[r²SCAN+rVV10] C₁₀H₈BCl₂N₂ (P-1): mean electron effective mass = 3.30 electron masses
[r2SCAN meta-GGA] RhCdTeO₆ (P-31c): mean electron effective mass = 6.10 electron masses
[r2SCAN meta-GGA] Mo₂LuNaO₈ (I-4): mean electron effective mass = 2.20 electron masses
[r²SCAN+rVV10] Bi₂Cs₃Br₉ (P-3m1): mean electron effective mass = 0.42 electron masses
[r2SCAN meta-GGA] Ca2AuO2Cl (R-3m): mean electron effective mass = 0.65 electron masses
[r²SCAN+rVV10] As₂Se₂S (C2/m): mean electron effective mass = 0.21 electron masses
[r²SCAN+U] CoRaO₂Br (Cmcm): mean electron effective mass = 2.10 electron masses
[r²SCAN+rVV10] PuFr₅O₆ (C2/m): mean electron effective mass = 17.00 electron masses
[r²SCAN+U+rVV10] CoRb₂Br₄ (Pnma): mean electron effective mass = 37.00 electron masses
[r2SCAN meta-GGA] LuRaSi₄N₇ (P6₃mc): mean electron effective mass = 0.46 electron masses
[r2SCAN meta-GGA] VLiO₂F₂ (P2₁/m): mean electron effective mass = 2.00 electron masses
[r²SCAN+rVV10] MgRb₂GeTe₄ (I-42m): mean electron effective mass = 0.42 electron masses